With DD-PBE0 on HSE06 geometries, we obtain for the tantalum-sulfur pair (Ta_Hf–S_O) in monoclinic hafnium oxide [P2_1/c] (-1 charge state, total spin 1, O site with 3 bonds to Hf averaging 2.08 Å, approximate point group C1) a sum of Hf atomic spin populations of 0.22 electrons, a sum of O atomic spin populations of 0.49 electrons, a sum of S atomic spin populations of 0.06 electrons and a sum of Ta atomic spin populations of 1.23 electrons.

Calculations on a sulfur-for-oxygen substitution (S_O) in ordered Hf0.5Zr0.5O2 [Pc] (polar orthorhombic phase, alternating Hf/Zr (001) layers, charge state -1, S = 1/2, O site coordinated by 1 Hf and 2 Zr (average distance 2.11 Å), approximately C1 symmetry) with PBEsol on HSE06 geometries yield a sum of Hf atomic spin populations of 0.12 electrons, a sum of O atomic spin populations of 0.30 electrons, a sum of S atomic spin populations of 0.01 electrons and a sum of Zr atomic spin populations of 0.57 electrons.